Calculated properties

According to HSE06, monoclinic Cs<sub>2</sub>YScTe<sub>4</sub> (P2/m) has a theoretical band gap of 1.7 eV.
At the HSE06 level, triclinic C<sub>6</sub>H<sub>18</sub>N<sub>16</sub>O<sub>6</sub> (P-1) shows a theoretical band gap of 2.9 eV.